Simulation summary

PBEsol predicts that Pb2CdSSe2 (I4mm) (-0.8% biaxial strain in the (001) plane) has a V/N of 25 Å³ per atom.
PBEsol gives NaCaTlSi (F-43m) a V/N of 24 Å³ per atom.